Computed values

According to ωB97X-D3(BJ), the abstraction reaction MoF<sub>5</sub> + SiCl<sub>3</sub> → MoF<sub>4</sub> + SiCl<sub>3</sub>F in the gas phase has a charge on Mo in the first product from Hirshfeld population analysis of 1.01 e, an interatomic distance R(Si-F) of the newly created bond in the second product of 1.58 angstrom, a Mayer bond order of the new Si-F bond in the second product of 1.18 and a Hirshfeld partial charge q(Si) in the second product of 0.42 e.
According to ωB97X-D3(BJ), the gas-phase abstraction Mo(PhMe)2 + H → Mo(cyclo[C(CH2)CHCHCHCHCH])(PhMe) + H2 has a charge on Mo in the first product from Hirshfeld population analysis of 0.39 e, a length of the hydrogen–hydrogen bond formed in the second reaction product of 0.76 angstrom and a MBO(H–H) for the new bond in product 2 of 1.00.